When C2H2 adsorbed on Si(100)-(2×1), with one OH and one H on each dimer, and every OH on the same side of the row (coverage 0.85 per nm², reacted: 2 of its C on 1 Si, inserted into a surface bond, and in the surface 1 Si-Si bond opened) is calculated with RPBE-D3//r2SCAN+rVV10 (remark: not checked against measurements; other products may be lower), the reactive chemisorption energy, gas-phase reference (negative = exothermic) is -1.92 eV.